DFT results

When La2Pd6B (P-3m1) is calculated with SevenNet-0 (machine-learned potential), the elastic stiffness c44 is 19.28 GPa, the Poisson's ratio (Voigt–Reuss–Hill average) is 0.399, the aggregate compressional wave velocity VP is 3.727 km/s, the speed of sound (shear waves, polycrystal) is 1.528 km/s and the Debye characteristic temperature from elastic data is 196.2 K.
We ran HSE06 on the neutral F vacancy (site 1 of 3) in CrSrF5 (C2/c) (supercell size: 28 atoms) (remark: doubtful) and found that its calculated width of the largest electronic gap close to EF is 1.796 eV.
We ran HISS on the (0 0 1) face of TlK2Cl3 (Immm) (film thickness 6.7 Å) and found that its calculated direct gap Eg,dir is 4.929 eV.
When a neutral Ti vacancy in TiNb3C3 (R3m) (28-atom cell) is calculated with HISS, the mean density of states in a window of roughly ±0.4 eV centred on EF is 0.357 states/eV per atom.
When Cl substituting for Br (next to 1 Ca and 2 Pb) in a sheet of Ca2PbBr6 (1 in 18) is calculated with HSEsol, the conduction band minimum below the vacuum level is 3.34 eV.
When Er on the Ta site in ditantalum silicide (I4/mcm) (substitution level 1/16) is calculated with HSE12s, the mean density of states in a window of roughly ±0.4 eV centred on EF is 0.460 states/eV per atom, the near-EF spin polarization is 0.33 %, the net spin magnetization integrated over the cell is 3.114 μB and the maximum site-projected spin moment is 3.045 μB.
We ran LDA on a neutral N interstitial in MnIr2Co (P4/mmm) (32-atom cell, from the pure elements) (remark: doubtful: it includes the strain energy of another functional's geometry) and found that its defect formation energy is -0.85 eV.
When Ba8Sr3CaN4Bi4 (I4/mmm) is calculated with HSE06, the calculated VBM–CBM gap is 0.25 eV.
When TiNi6SiGe3 (P-6m2) is calculated with r2SCAN, the mean density of states in a window of roughly ±0.4 eV centred on EF is 0.563 states/eV per atom and the excess enthalpy over a mechanical mixture of P-6m2 Ni6TiGe4 and P-6m2 Ni6TiSi4 is -18.12 meV atom⁻¹.
We ran AM05 on PbSnSc6S (P3m1) (remark: doubtful: it includes the strain energy of another functional's geometry) and found that its excess enthalpy over a mechanical mixture of P-3m1 Sc6Sn2S and P-3m1 Sc6Pb2S is 0.653 meV atom⁻¹.
When the (001) surface of γ-LiFeO2 (I41/amd) (4.1 Å film) is calculated with LDA, the total magnetic moment per atom is 1.05 μB per atom.
When I on the Te site (site 2 of 4) in a sheet of MoTaTe4 (substitution level 1/24) is calculated with HSE06 (remark: doubtful), the work function Φ is 5.05 eV.
We ran HSE06 on a thin film exposing the (100) face of AuSrP (approximately 8 Å thick, indexed in the ordered unit cell, with Ag on the outermost Au sites) and found that its calculated VBM–CBM gap is 0.00 eV.
When neutral antisite Zr on the Hf sublattice in Ga3Zr7Hf3Sb3 (P-62m) (32-site supercell, all Δμ = 0 relative to the elemental phases) is calculated with HSE06 (remark: doubtful: it includes the strain energy of another functional's geometry), the defect formation energy is -0.34 eV.
We ran PBEsol on the (10-10) face of ZnLaMg (P-62m) (film thickness 19.1 Å) and found that its mean density of states in a window of roughly ±0.2 eV centred on EF is 1.002 states/eV per atom.
When hafnium monoboride (Cmcm) is calculated with r²SCAN+SOC, the mean density of states in a window of roughly ±0.2 eV centred on EF is 0.424 states/eV per atom and the average Fermi velocity is 5.119 10⁵ m/s.